DFT results

a-HfO₂ carrying 6.7 OH nm⁻², 1.7 nm⁻² of which were then replaced by Cl, recoil ejection of HfCl from the surface, kick along the outward normal to the group HfCl as a whole with ligands that it shared with its neighbours, which has 6 Hf-O and 1 Cl-Hf bonds to the surface and whose Hf lies 3.57 Å below the highest atom, 1.19 nm² cell at 0 K, one trajectory after a recoil of 13.71 eV by r²SCAN molecular dynamics (remark: may be off, as the trajectory didn't conserve energy well; a learned potential made the glass) => PE gain (t = 14.8 fs) 2.00 eV, PE gain (t = 32.8 fs) 4.91 eV, PE gain (t = 53.8 fs) 6.98 eV, PE gain (t = 80.8 fs) 8.32 eV, PE gain (t = 112.3 fs) 9.18 eV, PE gain (t = 148.3 fs) 9.55 eV
H-passivated 2×1 Si(100) surface with each dimer atom capped by a single H, one impact of a neutral 25 eV Kr atom, incident along the normal, aimed at a point 0.1 Å from the highest Si atom, on a line that passes 0.58 Å from H 1.4 Å above the top and 0.10 Å from Si at the top, slab at 0 K, depths below the host's highest atom, negative above it by r²SCAN molecular dynamics (remark: one trajectory, not a mean) => PE gain (t = 435.9 fs) 13.11 eV
reconstructed amorphous SiO₂ with OH, plus 2.8 HF per nm², recoil ejection of SiF2 from the surface, kick along the outward normal to the group SiF2 as a whole, which has 2 Si-O bonds to the surface and whose Si lies 3.09 Å below the highest atom, 1.45 nm² cell at 0 K, one trajectory after a recoil of 20.83 eV by r²SCAN molecular dynamics (remark: a learned potential made the glass) => PE gain (t = 6.9 fs) 1.71 eV, PE gain (t = 13.7 fs) 4.32 eV, PE gain (t = 22.53 fs) 6.78 eV, PE gain (t = 32.47 fs) 8.50 eV, PE gain (t = 45.17 fs) 9.85 eV, PE gain (t = 63.17 fs) 11.34 eV